Simulation summary

SCAN predicts that antimony replacing selenium (site 2 of 3) in a sheet of W3Se5S (1 in every 20 substituted) (remark: doubtful) has a WF of 5.15 eV.
PBEsol+D3 predicts that bromine replacing selenium in Li3PSeS3 in Cm, No. 8 (1 in every 8 substituted) (remark: doubtful: it includes the strain energy of another functional's geometry) has a substitutional energy of -0.25 eV.
PBEsol gives the (10-10) surface plane of cinnabar-type mercury selenide (film thickness 6.2 Å) an electron affinity χ of 4.56 eV.
SevenNet-0 (machine-learned potential) predicts that SnPb2S2Se in Cm, No. 8 has a polycrystalline shear modulus in the Voigt-Reuss-Hill approximation of 12.12 GPa, an aggregate Young's modulus Y (VRH) of 33.16 GPa, a VRH Poisson's ratio of 0.368, a longitudinal sound speed in the polycrystalline material of 2.917 km/s, a transverse wave speed cT in a polycrystalline solid of 1.333 km/s and an elastic Debye temperature θD of 148.3 K.